First-principles data

The reaction O-H* + Ru(EtCp)2 → O-Ru(EtCp)* + EtCpH (Ru(EtCp)2 = bis(ethylcyclopentadienyl)ruthenium) at a full inhibitor layer of (diethylamino)trimethylsilane (bound by SiMe3(NEt2) + H* → SiC3H9* + C4H11N; 2.8 per nm²), less one molecule per cell, on amorphous SiO2 with 4.1 OH per nm² (1.45 nm² cell, gas at 10 Pa) was studied in transition-state theory on rev-vdW-DF2//r²SCAN+rVV10 (remark: not checked against measurements; one patch of a glass that a learned potential made; the slab has a lower form; with estimated vibrations), where its Arrhenius activation energy of the reaction from the adsorbed state (250 °C) equals 2.37 eV, its log10 of the rate constant of the reaction from the adsorbed state in s⁻¹ (250 °C) equals -11.8, its log10 of the reverse rate constant in s⁻¹ (250 °C) equals 5.8, its Arrhenius activation energy of desorption of the gaseous product (250 °C) equals 0.97 eV, its log10 of the rate constant of desorption of the gaseous product in s⁻¹ (250 °C) equals 8.4 and its log10 of the reaction probability per collision (250 °C) equals -23.9.
CH3CO(a) → CH2CO(a) + H(a) on the Ir(111) facet was studied in harmonic transition-state theory on RPBE//rev-vdW-DF2, where its log10 of the forward rate constant in s⁻¹ (200 °C) equals 0.6, its log10 of the forward rate constant in s⁻¹ (300 °C) equals 2.6, its log10 of the forward rate constant in s⁻¹ (400 °C) equals 4.0 and its log10 of the backward rate constant in s⁻¹ (300 °C, per site at unit coverages) equals 6.8.
Within r²SCAN ΔSCF on r²SCAN+rVV10 geometries, a surface O atom (bonded to H and 2 Al, and to Hf of the adsorbate; donating 2 H bonds to O; level with the adsorbate-free surface's top heavy atom; one of 2 alike) beside the adsorbed product of the step O-H* + HfCl4 → O-HfCl3* + HCl on hydroxylated α-Al2O3(0001) (15.3 bridging OH/nm²) (coverage 0.73 per nm²) (remark: its lab check passed, but had no case like this; the product may have lower forms) is found to have a core-level O 1s binding energy (from the vacuum level of the adsorbate-free surface, calibrated to one measured line) of 536.01 eV, a core-level O 1s binding-energy shift (relative to the substrate's own line) of 1.77 eV, an initial-state part of the O 1s shift (relative to the substrate's own line) of 1.35 eV and a final-state (screening) part of the O 1s shift (relative to the substrate's own line) of 0.42 eV.
Within a mean-field microkinetic model on r²SCAN+rVV10//rev-vdW-DF2 (worse than guessing on published processes), thermal ALD of Mo on Mo(110) from MoI4, then HI, then H2 (doses: 10 Pa for 2 s then 100 Pa for 10 s then 100 Pa for 10 s, with 5 s purges) (remark: this model missed its lab check; no growth of Mo; that may be false, as this functional puts deposition too far uphill) is found to have a net Mo growth per cycle (100 °C) of 0.00 atoms/nm², a net Mo growth per cycle (200 °C) of 0.00 atoms/nm² and a net Mo growth per cycle (300 °C) of 0.016 atoms/nm².